Computed values

## orthorhombic C1 Fe2 Si1 Y1 [Cmcm]
r2SCAN results
worst-axis ρ$_{0λ}$: 41.0 ×10⁻¹⁶ Ω m²

## hexagonal As1 Ga1 N2 V4 [P$\bar{6}$m2]
r2SCAN results
worst-axis ρ$_{0λ}$: 29.3 ×10⁻¹⁶ Ω m²
current spin polarization: -10 %